{"formula": "zinc silicon nitride (ZnSiN₂)", "sg": "R3̄m, No. 166", "xc": "PBEsol", "lowest zone-center optical phonon frequency (negative if imaginary) [cm-1]": 96.20, "average high-frequency dielectric constant": 6.739, "n∞ (orientational average)": 2.596, "optical anisotropy Δn (ne − no)": 0.160, "measured": "ZnSiN2 (Pna21): refractive index = 2.205 (film, at 676.4 nm, along c, TE max guided mode, assumed to be n_z)"}
{"formula": "WMoSeTe₃", "sg": "P3m1, No. 156", "case": "pressurized to 1 GPa", "xc": "rev-vdW-DF2", "lowest zone-center optical phonon frequency (negative if imaginary) [cm-1]": 27.92}
{"formula": "SnGe₈Si", "sg": "Cm, No. 8", "xc": "GFN1-xTB (tight binding)", "lowest zone-center optical phonon frequency (negative if imaginary) [cm-1]": 42.17}
{"formula": "wurtzite gallium(III) antimonide", "sg": "P6₃mc, No. 186", "case": "uniaxial [112̄0] strain of +1.2%", "xc": "SevenNet-l3i5 (machine-learned potential)", "lowest zone-center optical phonon frequency (negative if imaginary) [cm-1]": 42.77}
{"formula": "GaNO4", "sg": "I-4", "xc": "LDA", "lowest zone-center optical phonon frequency (negative if imaginary) [cm-1]": 159.2}
{"formula": "Ba₆TiSiO₁₀", "sg": "I4̄2m, No. 121", "xc": "MACE-MPA-0 (machine-learned potential)", "lowest zone-center optical phonon frequency (negative if imaginary) [cm-1]": -34.65}
{"formula": "LiNbO3-type lithium metatantalate", "xc": "PBEsol", "lowest zone-center optical phonon frequency (negative if imaginary) [cm-1]": 138.1}
{"formula": "hcp indium metal", "xc": "RPBE", "lowest zone-center optical phonon frequency (negative if imaginary) [cm-1]": 26.66}
{"formula": "chalcopyrite cadmium silicon diarsenide", "xc": "PBEsol", "lowest zone-center optical phonon frequency (negative if imaginary) [cm-1]": 44.65}
{"formula": "antiperovskite Ca₃SnO", "xc": "PET-MAD-S 1.6 (machine-learned potential)", "lowest zone-center optical phonon frequency (negative if imaginary) [cm-1]": 122.7}
{"formula": "InAl₂BP₄", "sg": "P3m1, No. 156", "xc": "PBEsol+D3(BJ)", "lowest zone-center optical phonon frequency (negative if imaginary) [cm-1]": 46.02}
{"formula": "cubic strontium hafnium oxide", "sg": "Pm3̄m, No. 221", "xc": "LDA", "remark": "doubtful", "lowest zone-center optical phonon frequency (negative if imaginary) [cm-1]": -48.99}
{"formula": "WNi₂Al", "sg": "Fm3̄m, No. 225", "case": "pressurized to 16 GPa", "xc": "EAM (force field)", "lowest zone-center optical phonon frequency (negative if imaginary) [cm-1]": 219.6}
{"formula": "Hg2SSe", "sg": "P3m1", "xc": "PET-MAD-S 1.6 (machine-learned potential)", "lowest zone-center optical phonon frequency (negative if imaginary) [cm-1]": 19.43}
{"formula": "gallium mononitride (GaN)", "case": "(112̄0)-plane biaxial strain: +1.2%", "xc": "PBE", "lowest zone-center optical phonon frequency (negative if imaginary) [cm-1]": 136.4, "average high-frequency dielectric constant": 6.152, "n∞ (orientational average)": 2.480, "measured": "unstrained GaN (P63mc): electronic permittivity = 5.3; unstrained GaN (hexagonal, P63mc): refractive index = 2.4"}
{"formula": "TiSn₂PtSe₈", "sg": "C2/m, No. 12", "xc": "MACE-MPA-0 (machine-learned potential)", "lowest zone-center optical phonon frequency (negative if imaginary) [cm-1]": -60.09}
{"formula": "CdGeBr₆", "sg": "R3, No. 146", "xc": "PBE+D3(BJ)", "lowest zone-center optical phonon frequency (negative if imaginary) [cm-1]": 41.17, "average high-frequency dielectric constant": 4.737, "n∞ (orientational average)": 2.176}
{"formula": "wurtzite mercury(II) sulfide", "sg": "P6₃mc, No. 186", "case": "uniaxial [112̄0] strain of -1.2%", "xc": "PET-MAD-S 1.6 (machine-learned potential)", "lowest zone-center optical phonon frequency (negative if imaginary) [cm-1]": 22.24}
{"formula": "Y3Sc2AlN6", "sg": "P2/m", "xc": "PET-OMat-S (machine-learned potential)", "lowest zone-center optical phonon frequency (negative if imaginary) [cm-1]": -168.9}
{"formula": "CoAl₂", "sg": "Cmmm, No. 65", "xc": "SevenNet-0 (machine-learned potential)", "remark": "doubtful: it relaxed to a cell whose proportions differ from the given one's by over 8%", "lowest zone-center optical phonon frequency (negative if imaginary) [cm-1]": 31.12}
{"formula": "InAlPAs", "sg": "R3m", "xc": "PBEsol+D3(BJ)", "lowest zone-center optical phonon frequency (negative if imaginary) [cm-1]": 57.30}
{"formula": "Zr₂CN", "sg": "P4/mmm, No. 123", "case": "uniaxial [001] strain of -3%", "xc": "LDA", "lowest zone-center optical phonon frequency (negative if imaginary) [cm-1]": 229.1}
{"formula": "Ca2PbBr6", "sg": "P-3m1", "xc": "PBE", "lowest zone-center optical phonon frequency (negative if imaginary) [cm-1]": 35.01}
{"formula": "NbWS₄", "sg": "P6̄m2, No. 187", "case": "(0001)-plane biaxial strain: +4.5%", "xc": "vdW-DF2", "lowest zone-center optical phonon frequency (negative if imaginary) [cm-1]": 16.67}